First-principles data

- monoclinic HfO2, Sr–S complex (Sr_Hf–S_O), in its lowest form at each charge: DD-r²SCAN (remark: its two charges lie on unlike sites or axes; not checked against measurements) transition level above valence band (+2/0) 2.44 eV, pressure coefficient of the transition level's height above the valence band (+2/0) -9 meV/GPa, pressure coefficient of the transition level's depth below the conduction band (+2/0) 17 meV/GPa
- beta-Ga2O3 (C2/m), Au at the Ga position, on the Ga site with 6 O neighbours at a mean 2.00 Å, net spin 1 μB at charge +1 and 0 μB at charge 0: hybrid DFT (HSE06) transition level above valence band (+1/0) 1.99 eV, transition level below conduction band (+1/0) 2.22 eV